DFT results

Calculations on the abstraction reaction GaF3 + SiH3 → GaF2 + SiH3F in the gas phase with r2SCAN-D4//ωB97X-D3(BJ) (remark: the same calculation in ωB97M-V missed its lab check on activation energies) yield an activation enthalpy at 298 K relative to the separated reactants on the doublet surface of -51.3 kJ mol⁻¹.

Calculations on the abstraction reaction TaF5 + CH3 → TaF4 + CH3F in the gas phase with r2SCAN-D4//ωB97X-D3(BJ) (remark: the same calculation in ωB97M-V missed its lab check on activation energies; the saddle lies below the separated products; strong spin-orbit coupling is left out) yield an activation enthalpy at 298 K relative to the separated reactants on the doublet surface of 127.8 kJ mol⁻¹.

With ωB97M(2)//PBE0-D3(BJ), we obtain for the gas-phase reaction HfCp2Cl2 + H2O → HfCp2Cl(OH) + HCl (remark: not checked against measurements; the saddle lies below the separated products; the barrier from the reactants' complex may be much higher) an enthalpy of activation, ΔH‡, at T = 298 K for a single step, with separated reactants as the zero of enthalpy of 30.1 kJ mol⁻¹.

With PBE0-D3(BJ), we obtain for the gas-phase reaction Ti(N(CH3)2)4 → TiH(N(CH3)2)3 + CH3NCH2 (remark: the same calculation in ωB97M-V missed its lab check on main-group barriers) an activation enthalpy at 298 K (one step) of 205.6 kJ mol⁻¹ and an entropy change on activation at 298 K and 1 bar, one step of -11 J/(mol K).

With r2SCAN+rVV10//PBE0-D3(BJ), we obtain for the gas-phase reaction Zn(C2H5)(acac) → Zn(C2H5)(CH3) + CH3C(O)CHCO (acac: acetylacetonate) (remark: the same calculation in ωB97M-V missed its lab check on main-group barriers; the saddle lies below the separated products; a bond opens before this saddle, over an unknown barrier) an activation enthalpy at 298 K (one step) of 222.8 kJ mol⁻¹.

Calculations on the gas-phase reaction Li(OEt) → Li(OH) + C2H4 with CCSD(T)//PBE0-D3(BJ) (remark: not checked against measurements) yield an enthalpy of activation at 298 K (one step) of 244.0 kJ mol⁻¹.

Calculations on the gas-phase reaction AsH2(iPr) → AsH3 + propene with r2SCAN-D4//PBE0-D3(BJ) (remark: not checked against measurements) yield an enthalpy of activation at 298 K (one step) of 226.4 kJ mol⁻¹.

Calculations on the gas-phase reaction Ta(CH3)3Cl2 → Ta(CH2)(CH3)Cl2 + CH4 with ωB97M-V//PBE0-D3(BJ) (remark: this method missed its lab check on main-group barriers) yield an activation enthalpy at 298 K (one step) of 166.7 kJ mol⁻¹.

Calculations on the gas-phase reaction GeBr4 + H2O → GeBr3(OH) + HBr with CCSD(T)//PBE0-D3(BJ) (remark: not checked against measurements; the barrier from the reactants' complex may be much higher) yield an enthalpy of activation, ΔH‡, at T = 298 K for a single step, with separated reactants as the zero of enthalpy of 103.0 kJ mol⁻¹.

Calculations on the gas-phase oxygen transfer Pt(CH3)2(cod) + N2O → PtO(CH3)2(cod) + N2 (cod: 1,5-cyclooctadiene) with PBE0-D3(BJ)//ωB97X-D3(BJ) (remark: the same calculation in ωB97M-V missed its lab check on activation energies) yield a ΔH‡ (298 K, singlet path, vs. separated reactants) of 214.6 kJ mol⁻¹.

With ωB97M(2)//PBE0-D3(BJ), we obtain for the gas-phase reaction SnMe(NMe2)3 + NH3 → SnMe(NH2)(NMe2)2 + HNMe2 (remark: not checked against measurements; the barrier from the reactants' complex may be much higher) an enthalpy of activation, ΔH‡, at T = 298 K for a single step, with separated reactants as the zero of enthalpy of 48.1 kJ mol⁻¹.

Calculations on the gas-phase oxygen transfer RhCl(CO)2 + N2O → RhOCl(CO)2 + N2 with PBE0-D3(BJ)//ωB97X-D3(BJ) (remark: the same calculation in ωB97M-V missed its lab check on activation energies) yield a ΔH‡ (298 K, singlet path, vs. separated reactants) of 131.8 kJ mol⁻¹.

Calculations on the gas-phase reaction Mn(MeCp)(CO)3 + HF → MnF(CO)3 + MeCpH with ωB97M-V//PBE0-D3(BJ) (remark: not checked against measurements; the saddle lies below the separated products; unsure, as CCSD(T) disagrees; the barrier from the reactants' complex may be much higher) yield an enthalpy of activation, ΔH‡, at T = 298 K for a single step, with separated reactants as the zero of enthalpy of 155.5 kJ mol⁻¹, a Gibbs free energy of activation at 298 K and 1 bar (one step, relative to separated reactants) of 194 kJ mol⁻¹, a Gibbs free energy of activation at 500 K and 1 bar (one step, relative to separated reactants) of 223 kJ mol⁻¹ and a Gibbs free energy of activation at 700 K and 1 bar (one step, relative to separated reactants) of 251 kJ mol⁻¹.

With PBE0-D3(BJ), we obtain for the gas-phase reaction BiH2(NHtBu) → BiH2(NH2) + Me2C=CH2 (remark: not checked against measurements) an enthalpy of activation at 298 K (one step) of 234.7 kJ mol⁻¹ and a single-step entropy of the transition state relative to the reactants at 298 K and 1 bar of 6 J/(mol K).

Calculations on the gas-phase reaction HfCl3(NEtMe) → HfHCl3 + MeN=CHMe with ωB97M-V//PBE0-D3(BJ) (remark: not checked against measurements; the saddle lies below the separated products) yield an enthalpy of activation at 298 K (one step) of 170.9 kJ mol⁻¹, a ΔG‡ (298 K, 1 bar), one step of 174 kJ mol⁻¹, a ΔG‡ (500 K, 1 bar), one step of 175 kJ mol⁻¹ and a ΔG‡ (700 K, 1 bar), one step of 175 kJ mol⁻¹.

With r2SCAN-D4//PBE0-D3(BJ), we obtain for the gas-phase reaction TeH(NCO) → Te + HNCO (remark: not checked against measurements; the products need a change of spin) an enthalpy of activation at 298 K (one step) of 155.9 kJ mol⁻¹.

With PBE0-D3(BJ), we obtain for the gas-phase reaction Si(NMe2)3(NEt2) → Si(NHEt)(NMe2)3 + C2H4 (remark: not checked against measurements) an enthalpy of activation at 298 K (one step) of 279.4 kJ mol⁻¹ and a single-step entropy of the transition state relative to the reactants at 298 K and 1 bar of -10 J/(mol K).

Calculations on the gas-phase reaction Rh(EtCp)(cod) + H2 → RhH(cod) + EtCpH (cod: 1,5-cyclooctadiene) with ωB97M(2)//PBE0-D3(BJ) (remark: not checked against measurements; the saddle lies below the separated products; oxidative addition wasn't searched) yield an enthalpy of activation, ΔH‡, at T = 298 K for a single step, with separated reactants as the zero of enthalpy of 177.0 kJ mol⁻¹.

With PBE0-D3(BJ), we obtain for the gas-phase reaction SiMeCl3 + NH3 → SiMeCl2(NH2) + HCl (remark: not checked against measurements; the barrier from the reactants' complex may be much higher) an enthalpy of activation, ΔH‡, at T = 298 K for a single step, with separated reactants as the zero of enthalpy of 48.9 kJ mol⁻¹ and an activation entropy at 298 K and 1 bar for a single step, relative to separated reactants of -143 J/(mol K).

With RPBE//PBE0-D3(BJ), we obtain for the gas-phase reaction CH3CH(CH3)NH2 → CH3CHCH2 + NH3 (remark: the same calculation in ωB97M-V missed its lab check on main-group barriers) an activation enthalpy at 298 K (one step) of 261.1 kJ mol⁻¹.

Calculations on the gas-phase reaction SbH2(NHMe) → SbH + MeNH2 with CCSD(T)//PBE0-D3(BJ) (remark: not checked against measurements; the products need a change of spin) yield an enthalpy of activation at 298 K (one step) of 175.1 kJ mol⁻¹.

With CCSD(T)//PBE0-D3(BJ), we obtain for the gas-phase reaction Zn(nPr)2 → ZnH(nPr) + propene (remark: not checked against measurements) an enthalpy of activation at 298 K (one step) of 177.8 kJ mol⁻¹.

With CCSD(T)//PBE0-D3(BJ), we obtain for the gas-phase reaction As(OiPr)3 + NH3 → As(NH2)(OiPr)2 + iPrOH (remark: not checked against measurements; the barrier from the reactants' complex may be much higher) an enthalpy of activation, ΔH‡, at T = 298 K for a single step, with separated reactants as the zero of enthalpy of 107.6 kJ mol⁻¹.

Calculations on the gas-phase reaction Mo(OEt)6 → Mo(OH)(OEt)5 + C2H4 with r2SCAN-D4//PBE0-D3(BJ) (remark: not checked against measurements) yield an enthalpy of activation at 298 K (one step) of 239.1 kJ mol⁻¹.